First-principles data

- InBiSb₂Te₆, nanosheet: HSE (remark: doubtful) electron affinity 4.71 eV
- SnPb₂SSe₂ [#44]: vdW-DF (remark: doubtful: the gap is so narrow that the bands may be inverted) mh* (harmonic average over directions) 0.098 m0
- NbS2, Bi substituting for Nb in a sheet, 1 in 12: GFN1-xTB (tight binding) DOS within ~0.4 eV of EF 0.718 states/eV per atom
- Ga₂Ca₂O₅ [#46], S(O) center (6-fold site), 1 out of 20: GGA-PBEsol substitutional energy 3.83 eV
- Sc2WRh9 [P4/mmm], Mo substituting for W, 1 in 4: r²SCAN DOS within ~0.4 eV of EF 0.817 states/eV per atom
- L10 CdPd, Vac(Cd) (q = 0) center, supercell of 32 atoms, under palladium-rich conditions: TPSS (remark: doubtful: it includes the strain energy of another functional's geometry) E_f 1.32 eV
- (100)-oriented Ir₈Mo surface [#139], thickness t = 12.2 Å: SG4 (remark: doubtful: it includes the strain energy of another functional's geometry) γ_surf 3.54 J/m2
- calcium silicon nitride [#33], S(N) center (site 2 of 2), 1 out of 16: r2SCAN+D3(BJ)-ATM (remark: doubtful: it includes the strain energy of another functional's geometry) substitutional energy 2.86 eV
- (100)-oriented Ag₂GeS₂Se surface [#36], thickness t = 5.9 Å: PET-OMat-S (machine-learned potential) γ_surf 0.11 J/m2
- stannite copper cadmium tin sulfide, Pb(Sn) center, 1 out of 4: GGA-PBEsol calculated largest Eg near the Fermi energy 0.473 eV, calculated energy of the lowest unoccupied state relative to the highest occupied state 0.027 eV; vs expt.: undoped Cu2CdSnS4 (I-42m): band gap = 1.37 eV
- IrCoAl2 [P4/mmm], (110) surface, 4.1 Å film: r²SCAN DOS within ~0.2 eV of EF 0.565 states/eV per atom, spin polarization near EF 7.23 %, maximum site-projected spin moment 1.591 μB
- Hf3VSe6Te2 [Pm]: rVV10 DOS within ~0.4 eV of EF 0.415 states/eV per atom, spin polarization near EF 60.76 %, Hill-averaged shear modulus GH 19.65 GPa, Young's modulus (Voigt–Reuss–Hill average) 49.36 GPa, maximum site-projected spin moment 1.479 μB, Poisson's ratio (Hill) 0.256